crystal, space group, case, theory, remark, result
monoclinic HfO2, P21/c, "Se on O's site, charge +1, spin 1/2, on the O site with 3 Hf at a mean 2.08 Å, about C1 symmetry, nucleus: O with 4 Hf at 2.13 to 2.32 Å, 2.93 Å from the atom with the most spin", DD-PBE0 on HSE06 geometries, this charge is never the stable one, isotropic ¹⁷O hyperfine coupling a -9.46 MHz; axial ¹⁷O hyperfine coupling b (A∥ = a + 2b) -2.92 MHz; quadrupole coupling eQVzz/h of ¹⁷O -1.02 MHz; net spin on the atom (in its Voronoi cell) 0.019 electrons
β-gallium oxide, -, "defect pair of O-site N and O-site S, charge 0, spin 1/2, on the O site with 3 Ga at a mean 1.91 Å and the O site with 3 Ga at a mean 1.87 Å, about C1 symmetry, nucleus: O with 3 Ga at 1.84 to 1.94 Å, 3.03 Å from the atom with the most spin", r2SCAN on HSE06 geometries, this charge is never the stable one; in a test radical the isotropic part was over 25% off the all-electron value, isotropic ¹⁷O hyperfine coupling a -2.72 MHz; axial ¹⁷O hyperfine coupling b (A∥ = a + 2b) -3.61 MHz
magnesium oxide (MgO), -, "defect pair of Mg-site B and Mg-site Sc, charge +1, spin 1/2, about Cs symmetry, nucleus: O with 1 B at 1.53 Å and 5 Mg at 2.09 to 2.40 Å, 1.53 Å from the atom with the most spin, mean of 2 alike", PBEsol on HSE06 geometries, -, isotropic ¹⁷O hyperfine coupling a -67.6 MHz; axial ¹⁷O hyperfine coupling b (A∥ = a + 2b) -4.77 MHz; quadrupole coupling eQVzz/h of ¹⁷O -4.21 MHz; net spin on the atom (in its Voronoi cell) 0.039 electrons
theta-alumina, -, "defect pair of O-site N and an Al vacancy defect, charge +3, spin 1/2, on the Al site with 4 O at a mean 1.77 Å and the O site with 3 Al at a mean 1.83 Å, about Cs symmetry, nucleus: O with 4 Al at 1.82 to 2.03 Å, 3.23 Å from the atom with the most spin", DD-PBE0 on HSE06 geometries, -, isotropic ¹⁷O hyperfine coupling a -2.21 MHz; axial ¹⁷O hyperfine coupling b (A∥ = a + 2b) -0.90 MHz; quadrupole coupling eQVzz/h of ¹⁷O -0.96 MHz; net spin on the atom (in its Voronoi cell) 0.003 electrons
monoclinic zirconia, -, "defect pair of Zr-site Si and an O vacancy defect, charge -1, spin 1/2, on the O site with 3 Zr at a mean 2.09 Å, about C1 symmetry, nucleus: O with 3 Zr at 2.06 to 2.15 Å, 2.95 Å from the atom with the most spin", r2SCAN on HSE06 geometries, in a test radical the isotropic part was over 25% off the all-electron value, isotropic ¹⁷O hyperfine coupling a -13.5 MHz; axial ¹⁷O hyperfine coupling b (A∥ = a + 2b) -1.22 MHz
alpha-quartz GeO2, P3121, "Mg on Ge's site, charge +2, spin 2, about C1 symmetry, nucleus: O with 1 Ge at 1.80 Å, with the most spin", PBEsol on HSE06 geometries, "a lower, rearranged state exists; the ground state is unsure; another electronic state than HSE06's", isotropic ¹⁷O hyperfine coupling a -9.05 MHz; axial ¹⁷O hyperfine coupling b (A∥ = a + 2b) -20.6 MHz; quadrupole coupling eQVzz/h of ¹⁷O -7.50 MHz; net spin on the atom (in its Voronoi cell) 1.079 electrons
ordered Hf0.5Zr0.5O2, Pc, "defect pair of O-site F and Hf-site Ga, polar orthorhombic phase, Hf and Zr in alternate (001) planes, charge -1, spin 1/2, on the O site with 2 Hf and 1 Zr at a mean 2.11 Å, about C1 symmetry, nucleus: O with 1 Ga at 2.00 Å and 2 Zr at 2.01 to 2.12 Å, 2.0 Å from the atom with the most spin", r2SCAN on HSE06 geometries, this charge is never the stable one; in a test radical the isotropic part was over 25% off the all-electron value, isotropic ¹⁷O hyperfine coupling a -49.6 MHz; axial ¹⁷O hyperfine coupling b (A∥ = a + 2b) -5.79 MHz
hexagonal lanthanum oxide, -, "defect pair of O-site N and O-site N, charge +2, spin 1, on the O site with 6 La at a mean 2.73 Å and the O site with 4 La at a mean 2.39 Å, about Cs symmetry, nucleus: O with 4 La at 2.36 to 2.42 Å, 3.15 Å from the atom with the most spin, mean of 2 alike", DD-PBE0 on HSE06 geometries, -, isotropic ¹⁷O hyperfine coupling a -1.33 MHz; axial ¹⁷O hyperfine coupling b (A∥ = a + 2b) -0.77 MHz; net spin on the atom (in its Voronoi cell) 0.014 electrons
low quartz (silica), -, "Si-site Tc, charge -1, spin 2, about C2 symmetry, nucleus: O with 1 Si at 1.58 Å and 1 Tc at 1.96 Å, 1.96 Å from the atom with the most spin, mean of 2 alike", r2SCAN on HSE06 geometries, in a test radical the isotropic part was over 25% off the all-electron value, isotropic ¹⁷O hyperfine coupling a -10.8 MHz; axial ¹⁷O hyperfine coupling b (A∥ = a + 2b) -2.48 MHz